DFT results

[PBE0-D3(BJ)//ωB97X-D3(BJ)] the gas-phase dissociative electron attachment e⁻ + SF4Br → SF4⁻ + Br (remark: not checked against measurements; a species has a lower, rearranged form; the neutral has a lower form): 0 K thermochemical limit for the reaction = -2.18 eV
[PBE0-D3(BJ)//ωB97X-D3(BJ)] the gas-phase ion-pair formation e⁻ + ZnMe(NC4H8) → ZnMe⁻ + NC4H8⁺ (rearranged) + e⁻, ligand: pyrrolidino (remark: not checked against measurements): 0 K thermochemical limit for the reaction = 7.30 eV
[B2GP-PLYP-D3(BJ)//ωB97X-D3(BJ)] gas-phase ion-pair formation e⁻ + SiHMe(OEt) → SiMe(OEt)⁺ + H⁻ + e⁻ (remark: not checked against measurements): 0 K thermochemical limit for the reaction = 9.45 eV
[PBE0-D3(BJ)//ωB97X-D3(BJ)] electron-impact ion-pair formation from gas-phase GaF3(C2H4) producing GaF3⁻ and C2H4⁺ (remark: not checked against measurements): 0 K thermochemical limit for the reaction = 9.05 eV
[B2GP-PLYP-D3(BJ)//ωB97X-D3(BJ)] gas-phase ion-pair formation e⁻ + Si(NMe2)3(OH) → Si(NMe2)2(OH)⁺ + NMe2⁻ + e⁻ (remark: not checked against measurements): 0 K thermochemical limit for the reaction = 9.11 eV
[r²SCAN-D4//ωB97X-D3(BJ)] Cl⁺ fragment ion production via e⁻ + AlCl(OH2) → Al(OH2) + Cl⁺ + 2e⁻ in the gas phase (remark: not checked against measurements; a structure keeps a stray imaginary mode): 0 K thermochemical limit for the reaction = 18.15 eV
[ωB97M-V//ωB97X-D3(BJ)] reaction SiHBrI(g) + e⁻ → SiBrI(g) + H⁻(g) (remark: not checked against measurements): 0 K thermochemical limit for the reaction = 1.19 eV
[r²SCAN-D4//ωB97X-D3(BJ)] gas-phase SiCl3⁺ production via e⁻ + Si(CF3)Cl3 → SiCl3⁺ + CF3 + 2e⁻ (remark: not checked against measurements): 0 K thermochemical limit for the reaction = 11.26 eV